Calculated properties

Compound, System, Method, Remark, Transition level above valence band of monolayer WSe2 (+1/0) [eV]
"O vacancy near the interface between amorphous HfO2 and monolayer WSe2, HfO2 on top", "d = 3.5 Å from interface 2 into a-HfO2, local coordination 4 × Hf", TASK, one site in one model; one charge is only metastable; not converged with the cell's size; the same calculation in HSE06 missed its lab check, 1.67